compound, symmetry, functional, result
tetragonal Cs₂BaBr₄, No. 122, "diffusion Monte Carlo on cohesion (with LDA's fixed nodes, against r2SCAN)", correction by diffusion Monte Carlo to the cohesive energy 0.10 eV per atom
LaCu5Si, P-62m, r²SCAN, net magnetic moment 0.00 μB/atom